Computed values

DFT-r2SCAN predicts that an extra O atom in amorphous Ni60Nb40 (in one cell, at the highest saddle of the easiest endless path, with nearby atoms Ni 1.89, Nb 2.02, Nb 2.03, Ni 2.17, Nb 2.29, Nb 2.57 Å away, without zero-point energy) (remark: not checked against measurements; an unconverged hop may be higher; for H in metallic glasses such barriers are mostly above the measured ones; a learned potential made the glass) has an activation energy of permeation (per atom, from triplet O2 gas) of -2.13 eV.
RPBE on rescaled r2SCAN geometries predicts that an extra F atom in amorphous Ta50N32O18 (in one cell, at the highest saddle of the easiest endless path, with nearby atoms O 2.14, Ta 2.20, O 2.33, O 2.34, Ta 2.35, Ta 2.41 Å away, without zero-point energy) (remark: not checked against measurements; a cell of the glass isn't fully settled; the settled glass's own saddles weren't calculated, which makes the barrier unsure; for H in metallic glasses such barriers are mostly above the measured ones; a learned potential made the glass) has an activation energy of permeation (per atom, from F2 gas) of -0.09 eV.
PBEsol on rescaled r2SCAN geometries gives one carbon atom introduced into the amorphous TaC structure (in one cell, at the highest saddle of the easiest endless path, with nearby atoms C 1.39, Ta 2.02, Ta 2.05, Ta 2.31 Å away, without zero-point energy) (remark: not checked against measurements; exchange with the host's own atoms wasn't searched, and may be easier; for H in metallic glasses such barriers are mostly above the measured ones; a learned potential made the glass) an activation energy of permeation (per atom, from diamond) of 2.71 eV and an activation energy of diffusion of 2.76 eV.
PBEsol on rescaled r2SCAN geometries predicts that one oxygen atom introduced into the amorphous Hf41Si11N48 structure (in one cell, at the highest saddle of the easiest endless path, with nearby atoms Si 1.69, Si 1.73, Hf 2.34 Å away, without zero-point energy) (remark: not checked against measurements; for H in metallic glasses such barriers are mostly above the measured ones; a learned potential made the glass) has an activation energy of permeation (per atom, from triplet O2 gas) of -2.63 eV and an activation energy of diffusion of 2.88 eV.
DFT-r2SCAN predicts that one oxygen atom introduced into the amorphous Ti60Ni40 structure (in one cell, at the highest saddle of the easiest endless path, with nearby atoms Ti 1.90, Ni 1.97, Ti 1.99, Ti 2.07 Å away, without zero-point energy) (remark: not checked against measurements; for H in metallic glasses such barriers are mostly above the measured ones; a learned potential made the glass) has an activation energy of permeation (per atom, from triplet O2 gas) of -3.51 eV and an activation energy of diffusion of 2.41 eV.
RPBE on rescaled r2SCAN geometries predicts that one nitrogen atom introduced into the amorphous Ti35Si22N43 structure (in one cell, at the highest saddle of the easiest endless path, with nearby atoms Si 1.74, Ti 2.12, Ti 2.19, Ti 2.26, Ti 2.46 Å away, without zero-point energy) (remark: not checked against measurements; exchange with the host's own atoms wasn't searched, and may be easier; for H in metallic glasses such barriers are mostly above the measured ones; a learned potential made the glass) has an activation energy of permeation (per atom, from N2 gas) of 0.42 eV and an activation energy of diffusion of 2.20 eV.
RPBE on rescaled r2SCAN geometries predicts that one oxygen atom introduced into the amorphous Ti42C17N41 structure (in one cell, at the highest saddle of the easiest endless path, with nearby atoms Ti 1.80, N 2.20, Ti 2.22 Å away, without zero-point energy) (remark: not checked against measurements; a cell of the glass isn't fully settled; the settled glass's own saddles weren't calculated, which makes the barrier unsure; for H in metallic glasses such barriers are mostly above the measured ones; a learned potential made the glass) has an activation energy of permeation (per atom, from triplet O2 gas) of -0.60 eV and an activation energy of diffusion of 2.75 eV.
RPBE on rescaled r2SCAN geometries predicts that one helium atom introduced into the amorphous TaN structure (in one cell, at the highest saddle of the easiest endless path, with nearby atoms N 1.92, Ta 1.93, N 1.94, Ta 2.02, Ta 2.05, N 2.13 Å away, without zero-point energy) (remark: not checked against measurements; the chain of hops may not join up in DFT; for H in metallic glasses such barriers are mostly above the measured ones; a learned potential made the glass) has an activation energy of permeation (per atom, from He gas) of 4.61 eV and an activation energy of diffusion of 3.85 eV.